According to ωB97X-D3(BJ), gaseous CH2ClCH2Cl⁺ (doublet, cation of: 1,2-dichloroethane) has a bond length r(C-Cl) of 1.813 Å, a bond length r(C-H) of 1.089 Å and an internuclear separation R(C–C) of 1.515 Å. According to ωB97X-D3(BJ), gaseous C6H5Cl⁺ (doublet, cation of: chlorobenzene) has a bond length r(C-Cl) of 1.662 Å, a length of the shortest C-C bond of 1.363 Å, a longest C–C bond distance of 1.429 Å and a bond length r(C-H) of 1.083 Å.